Calculated properties

| Formula | Symmetry | System | Functional | Remark | Q with thermal equilibrium vacancies (Zr-rich limit) [eV] | Q with thermal equilibrium vacancies (N-rich limit) [eV] |
|---|---|---|---|---|---|---|
| cubic ZrN (zirconium nitride) | Fm-3m | vacancy-mediated cadmium diffusion, N-substitutional, in a pair with V_N, rich limits at Δμ_i = 0 or zero vacancy formation energy, whichever is reached first, without other compounds | optB86b-vdW on r²SCAN geometries | the same calculation in r2SCAN missed its lab check; diffusion in real samples may be far faster | 3.29 | 6.11 |